DFT results

| Compound | Space group | Theory | Result |
|---|---|---|---|
| Au<sub>2</sub>F<sub>5</sub> | C2/c, monoclinic | r2SCAN | m<sub>dh</sub>* 3.0 m₀; VB effective density of states at room temperature 1.3e+20 cm⁻³; splitting between the top valence band and the next same-spin band 0.11 eV |
| TiCl<sub>3</sub> | P-1, triclinic | r2SCAN+U+rVV10 | m<sub>dh</sub>* 8.4 m₀; VB effective density of states at room temperature 6.1e+20 cm⁻³; splitting between the top valence band and the next same-spin band 0.01 eV |
| GaIrSe3 | P21/m | r2SCAN+rVV10 | m<sub>dh</sub>* 1.7 m₀; VB effective density of states at room temperature 5.4e+19 cm⁻³; valence-band separation E<sub>v1</sub> − E<sub>v2</sub> 0.29 eV |
| PdF<sub>2</sub> | Pbca, orthorhombic | r2SCAN | m<sub>dh</sub>* 4.1 m₀; VB effective density of states at room temperature 2.1e+20 cm⁻³; valence-band separation E<sub>v1</sub> − E<sub>v2</sub> 0.00 eV |